rhombohedral B2GeHgO6 in R-3 / DFT-PBEsol / harmonic mean of the directional hole effective masses: 1.715 mₑ
rhombohedral AlGa4N6P in R3 / DFT-PBEsol / K0: 172 GPa
orthorhombic O3SrZn2 in Immm / DFT-PBEsol / static relative permittivity: 24.9
LiCo2SbSe4 in I-42m / DFT-PBEsol / V/N: 21.7 Å^3/atom
tetragonal MgPb4SeTe4 in I4/mmm, on the lattice of Pb4CdSeTe4 / hybrid DFT (HSE06) / computed Eg: 1.36 eV
rhombohedral Hg7Se5Te2 in R3m, +1.5% biaxial strain in the (0001) plane / DFT (r2SCAN) / lattice parameter a: 4.526 angstrom / cell parameter along the c axis: 75.44 angstrom / ρ_calc: 7.645 g cm⁻³ / mean NN distance: 2.710 angstrom / minimum first-shell distance around Te: 2.810 angstrom / longest Te bond length in the first coordination shell: 2.847 angstrom
orthorhombic CrHf2N4Ti in Pmm2, -0.8% biaxial strain in the (100) plane / DFT-PBEsol (remark: doubtful: the k-mesh, or the interpolation on it, may be too coarse) / magnetization M: 0.24 μB/atom
monoclinic SeTe5Y4 in C2/m, on the lattice of Y4STe5 / HISS (remark: doubtful) / computed Eg: 0.45 eV
trigonal GePb4Sn in P-3m1, at 1 GPa / DFT (r2SCAN) / V/N: 36.3 Å^3/atom
rhombohedral Au2Nb3Ti3 in R32 / PET-OMat-S (machine-learned potential) / lowest zone-centre optic mode frequency (negative when imaginary): 86.17 cm-1
hexagonal Ag2MgY in P6_3/mmc / r2SCAN+rVV10 / computed Eg: 0.00 eV
Nb3C2 in Cmcm / DFT (r2SCAN) / mean density of states in a window of roughly ±0.2 eV centred on EF: 0.381 states/eV per atom